Simulation summary

At the LAK on r2SCAN geometries level, a Zn atom (bonded to 4 O; 3.79 Å from the defect) at interstitial H (charge -1; as H on metal; nearest metals Zn at 1.6 Å, Ga at 2.6 Å, Zn at 2.7 Å, Zn at 3.0 Å and Ga at 3.0 Å) in amorphous gallium-zinc oxide (1:5 Ga:Zn) (remark: such values missed their lab check; a learned potential made the glass; usually not the lowest form at this charge; includes a lasting rearrangement of the glass) shows a ⁶⁷Zn quadrupolar coupling constant C_Q of 11.0 MHz.

At the RPBE level, Si diffusion along the coincidence interface of Mo(110) with Ta-terminated WC-type TaN(0001) (matched at 15:14 surface cells, rotated by 0.4°, TaN strained by 1.4% and -0.7%) (remark: the same calculation in r2SCAN missed its lab check; an idealized interface; may depend on the cell's width) shows a migration energy of the Si interstitial or interstitialcy along [-111] of 2.67 eV.

According to RPBE on r2SCAN geometries, vacancy-mediated zirconium diffusion in Rh-Al compound RhAl [Pm-3m] (substitutional on the Rh site, paired with a Rh vacancy, chemical potentials limited by the elemental phases or spontaneous vacancy formation, competing compounds neglected) (remark: the same calculation in r2SCAN missed its lab check; may not be converged with the cell's size; an upper bound; diffusion in real samples may be far faster) has an activation energy for diffusion including vacancy formation in the rhodium-rich limit of 4.71 eV and an activation energy for diffusion including vacancy formation in the aluminum-rich limit of 3.12 eV.

According to BEEF-vdW on rev-vdW-DF2 geometries, an ordered monolayer of the carboxylic acid C13H26O2 (R-COOH → RCOO* + ½ H2, R = dodecyl) on Re(0001) (clean surface) (molecules packed at 3.81 per nm², 1 to a cell) (remark: not checked against measurements) has a SAM formation energy per molecule vs the unfunctionalized surface and gas-phase precursor (negative if exothermic) of -1.86 eV and a substrate workfunction (WF) before SAM deposition of 5.24 eV.

At the RPBE//rev-vdW-DF2 level, SiCH3 adsorbed on Al/Cu-terminated η2-CuAl(001) (axes b < c < a) (remark: the same calculation in rev-vdW-DF2 missed its lab check) shows a formation energy relative to CH<sub>4</sub>(g), SiH<sub>4</sub>(g) and H<sub>2</sub>(g) of 0.10 eV.

According to HSE06 on r2SCAN geometries, rhenium replacing silicon at the Shockley partial of 90° character in Si [Fd-3m] (Burgers vector 1/6⟨112⟩, line along ⟨110⟩, glide plane (111), core structure: glide set, with the double-period reconstruction, one defect per 15.4 Å of line) (remark: not checked against measurements) has a most stable charge state at the dislocation core with the Fermi level at mid-gap of -1 e, a stable q (bulk site, E<sub>F</sub> − E<sub>V</sub> = E<sub>g</sub>/2) of -1 e, a core-site defect level (0/-1) above bulk E<sub>v</sub> of 0.33 eV and a charge transition level ε(0/-1) in the bulk, relative to the VBM of 0.48 eV.

At the rev-vdW-DF2 level, the solid phase of HgI<sub>2</sub> (layered P42/nmc phase, primitive cell with Z = 8) shows a ρ<sub>calc</sub> of 6.214 g/cm^3, a lattice constant a of 8.803 Å, a lattice constant c of 12.535 Å and a lowest Γ-point optical phonon wavenumber of 12 cm-1.

At the r2SCAN ΔSCF on r2SCAN+rVV10 geometries level, a surface W atom (bonded to 2 H and 10 W; level with the adsorbate-free surface's top heavy atom) beside reacted H2Se (split into Se (on W) and 2 × H (on W)) on adsorbate-free W (110) facet (surface coverage 0.88 nm⁻²) (remark: its lab check passed, but had no case like this; other products may be lower) shows a W 4f7/2 binding energy (referenced to the Fermi level, calibrated to one measured line) of 31.28 eV, a W 4f7/2 binding energy shift relative to the substrate peak of -0.12 eV, a W 4f7/2 initial-state shift vs. the substrate line of 0.07 eV and a screening component of the substrate-referenced tungsten 4f7/2 binding-energy shift of -0.19 eV.

According to HSE06, an aluminum–titanium defect pair (Al<sub>Ga</sub>–Ti<sub>Ga</sub>) in β-Ga<sub>2</sub>O<sub>3</sub> (charge 0, spin 1/2, on the Ga site with 6 O at a mean 2.00 Å and the Ga site with 6 O at a mean 2.00 Å, about C1 symmetry, nucleus: Ga with 4 O at 1.82 to 1.86 Å, 3.33 Å from the atom with the most spin) (remark: rough, as it's sensitive to the k-mesh; the isotropic part lacks core polarization) has a smallest-magnitude principal value of the ⁶⁹Ga hyperfine tensor of 39.2 MHz, a gallium-69 hyperfine parameter along the principal axis of second-strongest coupling of 39.8 MHz and a ⁶⁹Ga A-tensor eigenvalue of largest magnitude of 43.4 MHz.

At the HSE06 level, a fluorine–vacancy defect pair (F<sub>O</sub>–Va<sub>La</sub>) in hexagonal La<sub>2</sub>O<sub>3</sub> [P-3m1] (charge -3, spin 1/2, on the O site with 4 La at a mean 2.39 Å, about Cs symmetry, nucleus: F with 3 La at 2.48 to 2.49 Å, part of the defect, 2.48 Å from the atom with the most spin) (remark: in a test radical the isotropic part was over 25% off the all-electron value) shows a ¹⁹F principal hyperfine coupling constant (smallest in magnitude) of -4.43 MHz, a principal value of A(¹⁹F) with the second-largest magnitude of -4.79 MHz, a largest-magnitude ¹⁹F HFC tensor principal component of 76.1 MHz and an A<sub>FC</sub>^core(¹⁹F) of -17.2 MHz.

According to DD-PBE0 on HSE06 geometries, an aluminum–sulfur defect pair (Al<sub>Ge</sub>–S<sub>Ge</sub>) in diamond-cubic Ge [Fd-3m] (at the measured lattice, charge 0, spin 1/2, about C3v symmetry, nucleus: Ge with 4 Ge at 2.45 to 2.46 Å, 2.45 Å from the atom with the most spin, mean of 6 alike) (remark: the cell is far too small for this state; sensitive to the k-mesh; the isotropic part lacks core polarization) has a ⁷³Ge isotropic HF parameter a of -6.72 MHz and a ⁷³Ge axial hyperfine parameter b (defined by A∥ = a + 2b) of -0.36 MHz.

According to HSE06 on r2SCAN+rVV10 geometries, zinc blende GaN with Mg on 18.8% of the cation sites and compensating vacancies on 6.25% of the N sites (stress-free, one quasi-random Ga39Mg9N45 cell) (remark: this method missed its lab check) has a computed energy gap (counting any defect levels) of 1.62 eV.

At the G0W0@ωB97X-D3(BJ)//ωB97X-D3(BJ) level, gaseous SiH2FBr (name: bromofluorosilane) (remark: not checked against measurements) shows a binding energy of occupied level 8 counted down from the HOMO, degenerate levels counted once of 24.7 eV and a binding energy of occupied level 9 counted down from the HOMO, degenerate levels counted once of 37.7 eV.

According to r2SCAN with semicore states, a Zn atom (bonded to 4 O at 1.92 to 2.07 Å) (the lower in coupling of 2 such) in amorphous In-Zn oxide (In:Zn = 1:2) (defect-free, quenched sample 4) (remark: such values missed their lab check; a learned potential made the glass) has a ⁶⁷Zn quadrupolar coupling constant C_Q of -23.4 MHz.

At the harmonic transition-state theory on r2SCAN+rVV10//rev-vdW-DF2 level, Si<sub>2</sub>H<sub>6</sub>* → 2 SiH<sub>3</sub>* on Cp-precovered Mo(110) (2.3 Cp/nm²) (slab cell with a surface area of 1.75 nm²) (remark: the same calculation in rev-vdW-DF2 missed its lab check on clean surfaces' barriers; the path may rise further; any barrier to entering the layer is left out; only an estimate, as no saddle converged) shows a common logarithm of the reaction probability per surface collision from the gas phase at 300 °C, layer blocking not included of -0.1.

According to LAK on r2SCAN geometries, lutetium-doped P6₃mc ZnO with 1.39% substitution on the zinc sublattice (5.9×10²⁰ dopant atoms/cm³) (neutral dopants arranged periodically, fixed undoped r2SCAN cell, without spin-orbit interaction) (remark: not checked against measurements) has a M<sub>rms</sub>·V<sub>cell</sub> for dopant scattering of electrons (q = 0.40 Å⁻¹, states 0.54 eV from E<sub>c</sub>) of 38 eV Å³.